Simulation summary

Compound	Case	Theory	Remark	ΔE_rxn (separated reactants → adsorbed products) [eV]
amorphous HfO₂ surface with an OH density of 6.7 nm⁻²	reaction Hf(NMe2)4 → HfC8H24N4(H)* (in which the surface's O-H bond parts, with what it took from the surface in brackets; Hf(NMe2)4 = tetrakis(dimethylamido)hafnium) at a full inhibitor layer of 1-octanethiol (bound by OctSH + OH* → C8H17S* + H2O; 4.2 per nm²), less one molecule per cell,, in-plane cell area 1.19 nm²	ωB97M-V//r2SCAN+rVV10	not checked against measurements; one patch of a glass that a learned potential made	-1.94